SnSiGe4N8 (C2/m, monoclinic) / LDA / CBM effective mass 0.30 m_0
rhombohedral Al4C3 (R-3m), neutral C vacancy (6-fold site), 49-atom cell / PBE (remark: doubtful) / total spin magnetic moment of the cell 2 μB
Sb4S3Te3 (Cm, monoclinic) / LDA / D(E) averaged from about 0.4 eV below to about 0.4 eV above EF 0.304 states/eV per atom
GeSi2N4 (010) (P21/m, monoclinic), 5.9 Å thick film / PBEsol / CBM depth below vacuum 4.55 eV
InAlO3 (R32, rhombohedral), neutral In_Al defect, supercell size: 40 atoms, reference: pure elements / PBE / defect formation enthalpy ΔHf 3.76 eV
Heusler LiPd2Ga (Fm-3m), (110) surface, 4.2 Å film / LDA / D(E) averaged from about 0.2 eV below to about 0.2 eV above EF 0.363 states/eV per atom
GeSi2 (Imma), (010) surface, 17.5 Å film, hydrogen-capped / PBE / CBM depth below vacuum 3.69 eV
Li2ZnSi3 (11-20) (P3m1, trigonal), 8.1 Å thick film / PBEsol / D(E) averaged from about 0.2 eV below to about 0.2 eV above EF 0.276 states/eV per atom
InGaSe2 (P-3m1), sheet, 1 layer / PBE+D3(BJ) (remark: doubtful) / CBM depth below vacuum 4.45 eV
CoNi3Al4 (Im-3m, cubic), Si_Al defect, substituted fraction x = 1/16 / PBEsol (remark: doubtful) / total spin magnetic moment of the cell 2.119 μB
PtCu2Al2, (001) film, about 13 Å thick ({110} on the underlying tetragonal axes), with Ag for the outermost Cu / PBE+rVV10L / D(E) averaged from about 0.2 eV below to about 0.2 eV above EF 0.319 states/eV per atom
Cd4Zn2Se3Te3 (Cm, monoclinic) / PBE / calculated largest spacing between adjacent energy levels near the Fermi level 0.461 eV / calculated gap between the highest occupied and lowest unoccupied levels 0.461 eV
TiSiO4 (Cmmm), (100) surface, 9.4 Å film / PBE / mean nearest-neighbour (NN) spacing 1.790 angstrom / slab thickness between the outermost nuclei 8.766 angstrom / minimum distance between any two atoms 1.698 angstrom
disodium sulfide (Na2S) (Fm-3m, cubic), (110) face, 15.8 Å thick film / PBE+D3(BJ) / E_vac − E_VBM 4.65 eV
BiSc3Se2Te3S, neutral Sc vacancy (next to 3 Se and 3 Te) in a sheet, 20-atom cell / PBE (remark: doubtful: the cell, or its vacuum, may be too small for this result) / total spin magnetic moment of the cell 0.088 μB / highest spin magnetic moment among all atomic sites 0.013 μB
SnGeSi (P3m1, trigonal) / PBE / D(E) averaged from about 0.4 eV below to about 0.4 eV above EF 0.075 states/eV per atom
Pd6Ge2Si (P3, trigonal), As_Ge defect (9-fold site), substituted fraction x = 1/6 / r2SCAN (remark: doubtful: it includes the strain energy of another functional's geometry) / substitution energy E_sub 0.33 eV
Sn9Pb3O16 (C222) / r2SCAN / cell volume per atom 17.6 Å^3/atom
NbTaS2Se2 (P3m1, trigonal) / vdW-DF2 (remark: doubtful) / D(E) averaged from about 0.4 eV below to about 0.4 eV above EF 0.673 states/eV per atom
L12 AuAg3 (Pm-3m), (111) surface, 4.7 Å film / LDA (VWN) (remark: doubtful) / D(E) averaged from about 0.2 eV below to about 0.2 eV above EF 0.255 states/eV per atom
Mo2Se3Te, sheet / RPBE / E_vac − E_VBM 5.05 eV
InAlN2 (P3m1, trigonal) / r2SCAN / direction-averaged optical dielectric constant 5.612 / long-wavelength refractive index n∞ averaged over polarisation directions 2.369
Cd2Hg3Se2Te3 (100) (Imm2, orthorhombic), 6.8 Å thick film / PBE / CBM depth below vacuum 3.95 eV
Fe2CoNi (110) (Pmmm, orthorhombic), 5.9 Å thick film / LDA / work function φ 5.38 eV
CsRbClI (P4mm, tetragonal), neutral V_Rb defect, periodic cell with 32 atoms / r2SCAN / mean outward NN displacement Δr around the defect 0.105 angstrom / maximum atomic displacement in the host lattice 0.753 angstrom
In5As4Sb (I-4m2) / PET-MAD-S 1.6+D3(BJ) (machine-learned potential) / lowest ω_opt(Γ) (< 0 if imaginary) 39.14 cm^-1
Ba2SnPbS4 (P21, monoclinic) / r2SCAN / cell volume per atom 30.2 Å^3/atom
In5P4As (11-20) (R3m, rhombohedral), 6.4 Å thick film / PBE / calculated Eg 0.70 eV
germanium (Ge) / GFN1-xTB (tight binding) / ω_max(Γ) of the simulation cell 208.4 cm^-1
MoCo2B4, slab model of the (001) surface, thickness of about 12 Å, with substitution of the outermost Co by Mn / LDA / total magnetic moment per atom 0.08 μ_B/atom
CdMg4SeTe4 (R-3m, rhombohedral), Sb_Te defect (next to 3 Cd and 3 Mg), substituted fraction x = 1/12 / PBEsol / D(E) averaged from about 0.4 eV below to about 0.4 eV above EF 0.191 states/eV per atom
TiIn (P-6m2), (11-20) surface, 9.3 Å film / PBEsol / work function φ 3.82 eV